First-principles data

crystal & symmetry & system & method & remark & emission FWHM at 0 K for electron capture in charge state +6 [eV] \\
\hline
monoclinic HfO2 & P21/c & interstitial Mo, net spin 0 μB at charge +6 and 1 μB at charge +5 & HISS & an unsure charge correction; such values missed their lab check & 0.53 \\